## rhombohedral MnCrIr$_6$Si$_8$ (R3)
r²SCAN results
magnetization M: 0.20 μ_B/atom

## PtNiAlAs (Pmn21), (100) surface, 7.4 Å film
GGA-PBE results
density of states N(E) averaged over approximately E$_F$ ± 0.2 eV: 0.502 states/eV per atom

## trigonal Si$_2$CGe (P3m1), (11$\bar{2}$0) surface plane, film thickness 5.3 Å
PET-OMat-S (machine-learned potential) results
surface formation energy: 1.01 J m-2

## orthorhombic NiCuAl$_2$ (Imm2)
LDA results
density of states N(E) averaged over approximately E$_F$ ± 0.2 eV: 0.369 states/eV per atom
average v$_F$: 6.914 10⁵ m/s

## monoclinic TiSnS$_4$ (P2/m), bismuth incorporated on the titanium sublattice (Bi$_{\mathrm{Ti}}$), 1 of 4 replaced
r²SCAN results
remark: doubtful: it includes the strain energy of another functional's geometry
substitution energy: 4.06 eV

## monoclinic Ga$_2$Al$_2$GeO$_8$ (Cm), neutral aluminum vacancy (V$_{\mathrm{Al}}$) (4-fold site), 26-atom host supercell
revPBE results
M$_{tot}$ per cell: 3 Bohr magnetons
max. atomic spin moment m$_s$: 0.629 Bohr magnetons

## hexagonal MoP, (11$\bar{2}$0) surface plane, film thickness 14.6 Å
GGA-PBE results
work function Φ: 4.55 eV

## trigonal Hg$_2$Zn$_2$S$_3$Se (P3m1)
GGA-PBE results
V/N: 24.3 Å³/atom